First-principles data

At the DFT-LDA level, BiTaSe4 (space group P-6m2) (-1.5% biaxial strain in the (0001) plane) shows a theoretical energy band gap of 0.00 eV.
According to PET-OMat-S (machine-learned potential), intermetallic NiCuSn2 (space group No. 187) has a bulk modulus of 90 GPa.
At the PET-MAD-S 1.6 (machine-learned potential) level, ordered Ta0.5Nb0.5N (space group No. 25) shows a cell volume per atom of 10.8 Å³ per atom.
According to PET-OMat-S (machine-learned potential), intermetallic Ti4PtAl7 (space group No. 47) (remark: without LO-TO splitting) has a highest Γ-point phonon frequency of 351 1/cm.